| crystal | space group | case | functional | remark | net magnetic moment μ [μB per atom] |
|---|---|---|---|---|---|
| CoNaNi2O6(0 1 0) slab | C2/m | 12.5 Å film | HSE12s | - | 0.13 |
| CoAg3Cu2 | P3m1 | - | DFT (r2SCAN) | - | 0.33 |
| FePd3(11-20) slab | R-3m | 5.4 Å film | PBEsol+SOC | - | 1.00 |
| Co7Cu3 | Amm2 | - | optPBE-vdW | - | 1.09 |
| Cu4Ni4Rh(1 0 0) slab | I4/mmm | 7.6 Å film | hybrid DFT (HSE06) | doubtful: the run may have ended in a false, metastable or unconverged electronic or spin state | 0.46 |
| Br5Cs2Ni | I4mm | - | HISS | - | 0.12 |
| L21 AlCu2Mn(1 1 0) slab | - | 8.3 Å film | DFT (LDA) | - | 0.96 |
| AgTiVZr3 | I4/mmm | - | AM05 | - | 0.05 |
| InPd2Ti2 | - | thin film exposing the (100) face, about 11 Å thick (on the ordered crystal's own axes), with Ag for the outermost Pd | DFT (r2SCAN) | doubtful: the cells may be in different spin or electronic states, so their differences needn't come from the stated change | 0.32 |
| L12 Co3Ti | - | - | DFT-PBEsol | doubtful: the cell isn't fully relaxed | 0.20 |
| Cr2HfN4V | R3m | - | DFT-PBEsol | doubtful | 0.40 |
| F6MgMnRb2 | P4/mmm | - | mBEEF | not the ground state | 0.50 |
| Ni8Ti(1 0 0) slab | I4/mmm | 11.1 Å film | DFT-PBEsol | - | 0.31 |
| CoSiV(11-20) slab | R-3m | 5.6 Å film | DFT-PBEsol | - | 0.44 |
| AlCo2NiPt2 | - | thin film exposing the (010) face, about 7 Å thick (on the ordered crystal's own axes), with Cu for the outermost Al | hybrid DFT (HSE06) | - | 0.93 |
| CFeGe2MnSc2(0 1 0) slab | Cm | 7.3 Å film | DFT (r2SCAN) | - | 0.64 |
| HNi2 | P-3m1 | - | DFT (r2SCAN) | - | 0.24 |
| La3Mn4Sn4 | Immm | - | DFT (r2SCAN) | not the ground state | 1.52 |
| Mn2O8WZr(0 1 0) slab | Cmmm | 3.5 Å film | r2SCAN+rVV10 | not the ground state | 0.67 |
| LaNiO3(0 1 0) slab | C2/c | 8.2 Å film | DFT (r2SCAN) | - | 0.20 |
| RhCo8 | I4/mmm | (100) surface, 14.9 Å film | DFT (r2SCAN) | - | 1.80 |
| RuCo4Cu4 | I4/mmm | - | DFT-PBEsol | - | 0.86 |
| CoMnRhSi | F-43m | - | hybrid DFT (HSE06) | - | 1.26 |
| Ba2NiO6U | Fm-3m | - | DFT (r2SCAN) | - | 0.20 |
| Ir2Co | C2/m | (100) surface, 9.3 Å film | BLYP | - | 0.69 |
| Fe4Pd3Pt2(1 0 0) slab | C2/m | 12.0 Å film | DFT (r2SCAN) | - | 1.65 |
| HfMoO6Zr | P1 | - | DFT-PBEsol | - | 0.22 |
| FeGaPt3(1 0 0) slab | C2/c | 4.4 Å film | r2SCAN+rVV10 | - | 0.82 |
| Au5Co | - | thin film exposing the (101) face, about 11 Å thick ({331} on the underlying cubic axes), with Zn for the outermost Au | DFT (r2SCAN) | - | 0.33 |
| NpS(1 1 0) slab | Fm-3m | 9.6 Å film | PBEsol+SOC | - | 1.72 |
| AlFe2(1 1 0) slab | I41/amd | 7.6 Å film | DFT (r2SCAN) | - | 1.72 |
| AuNi5 | Cmmm | - | AM05 | - | 0.46 |